Task: estimate the r2SCAN result for Pd3Ru3Ge2Si [P-6].
Answer: heat of formation -0.22 eV atom⁻¹

Q: What does HSE06+D3 give for GaSBr [C2/m] (constrained to the AlSBr lattice)?
A: The calculated minimum direct band gap is 3.567 eV.

Task: estimate the LDA result for Ga3InAsSb3 [R3m] (remark: doubtful: it includes the strain energy of another functional's geometry).
Answer: heat of formation -0.10 eV atom⁻¹

Task: estimate the r2SCAN result for GaSi2Ge [R3m].
Answer: calculated band-gap energy 0.00 eV